{"compound": "gas-phase reaction CH3CH2NCH2 → C2H5 + CH2N", "method": "a collision-limit estimate on CCSD(T)//PBE0-D3(BJ) with Lindemann falloff", "remark": "not checked against measurements", "lg(k_upper / s⁻¹) at 300 °C, 100 Pa of N2": -8.6}
{"compound": "gas-phase reaction CH3C(CH3)NCHCH2 → CH3C(CH3)N + CH2CH", "method": "a collision-limit estimate on ωB97M-V//PBE0-D3(BJ) with Lindemann falloff", "remark": "not checked against measurements", "lg(k_upper / s⁻¹) at 300 °C, 100 Pa of N2": -13.7}
{"compound": "gas-phase reaction Nb((CH3)3CN)(N(CH3)2)3 → Nb((CH3)3CN)(CH3NCH2)(N(CH3)2) + HN(CH3)2", "method": "transition-state theory on PBE0-D3(BJ) with Lindemann falloff", "remark": "the same calculation in ωB97M-V missed its lab check on main-group rates; the saddle lies below the separated products", "lg(k_upper / s⁻¹) at 300 °C, 100 Pa of N2": -1.6}
{"compound": "gas-phase reaction Co(Me-amd)2 → Co(CH3NC(CH3)N)(Me-amd) + CH3", "system": "Me-amd: N,N'-dimethylacetamidinate", "method": "a collision-limit estimate on ωB97M-V//PBE0-D3(BJ) with Lindemann falloff", "remark": "not checked against measurements; a ground state's spin is unsure", "lg(k_upper / s⁻¹) at 300 °C, 100 Pa of N2": -12.0}
{"compound": "gas-phase reaction Rh2Cl2(CO)4 → Rh2Cl2(CO)3 + CO", "method": "a collision-limit estimate on PBE0-D3(BJ) with Lindemann falloff", "remark": "not checked against measurements", "lg(k_upper / s⁻¹) at 300 °C, 100 Pa of N2": -2.0}